{"compound": "ZnCdC2O6", "space_group": "R-3, no. 148", "method": "r2SCAN+D3(BJ)-ATM", "cell volume per atom [Å^3/atom]": 10.3}
{"compound": "rock-salt ScBi", "space_group": "Fm-3m", "method": "r2SCAN meta-GGA", "cell volume per atom [Å^3/atom]": 27.2}